Calculated properties

Formula, System, Method, Remark, "Core-level O 1s binding energy (from the vacuum level of the adsorbate-free surface, calibrated to one measured line) [eV]", Core-level O 1s binding-energy shift (relative to the substrate's own line) [eV]
(101)-oriented α-cristobalite SiO2 with a single-silanol surface concentration of 4.9 × 10¹⁴ cm⁻², "surface O atom (bonded to Si, and to Hf of the adsorbate; 0.4 Å below the adsorbate-free surface's top heavy atom) beside the adsorbed product of the step O-H* + Hf(OEt)4 → O-Hf(OEt)3* + EtOH, θ = 0.61 nm⁻²", PBEsol ΔSCF on r²SCAN+rVV10 geometries, "its lab check passed, but had no case like this; the product may have lower forms", 536.59, -1.35